| Compound | System | Method | Remark | Result |
|---|---|---|---|---|
| amorphous SiO2 with 4.1 OH per nm² | (ethylcyclopentadienyl)(pyrrolyl)ruthenium adsorbed on a full inhibitor layer of bis(dimethylamino)dimethylsilane (bound by SiMe2(NMe2)2 + H* → SiC4H12N* + C2H7N; 2.1 per nm²), 1.45 nm² cell | ωB97M-V//r²SCAN+rVV10 | not checked against measurements; one patch of a glass that a learned potential made; the slab has a lower form | E_ads of the molecule (negative = bound) -0.82 eV |
| HfO2/SiO2 on Si(110) | O atom (bonded to 2 Si at 1.60 to 1.61 Å with an angle of 141°; 2.6 Å into the amorphous SiO2 from the SiO2/HfO2 interface nearest the channel's lower face) in a stack | PBEsol ΔSCF on HSE06 geometries | atoms' shifts narrowly missed their lab check; one small model of the interface | ΔEB(O 1s) relative to the average inside the amorphous SiO₂ on the upper channel face -0.26 eV; ΔE_init(O 1s) relative to the mean binding energy inside the a-SiO₂ on the channel's upper face -0.37 eV; final-state contribution to the O 1s core-level shift relative to the mean line inside the amorphous SiO₂ on the upper face of the channel 0.11 eV |